Computed values

compound, system, functional, "energy of the highest occupied state of the initial slab, referenced to vacuum [eV]", "E_LUMO (slab, before reaction, vs. vacuum) [eV]", "transition-state shift in the cell's outward dipole moment, referenced to the surface before the step [e Å]"
bare β-Si3N4(10-10), "etch step *NH + HBr(g) → Br (on 1 Si) + *NH-H (HBr splitting its H-Br bond; once the site has reacted with 1 HBr), 1.32 nm² cell", r²SCAN+rVV10, -5.23, -3.15, 0.18